First-principles data

DFT-r2SCAN run on Mn3TiZrSi (P63mc, no. 186) finished: K0 = 101 GPa